Simulation summary

P on O's site in Pb2ZrTiO6 (R3m) (on the 9b site with 1 Zr + 1 Ti + 1 Pb neighbours at a mean 2.19 Å) was studied in r2SCAN meta-GGA, where its nearest-neighbor P-O distance (charge state +7) equals 1.54 Å and its off-centre displacement of the P atom at charge +7 equals 1.08 Å.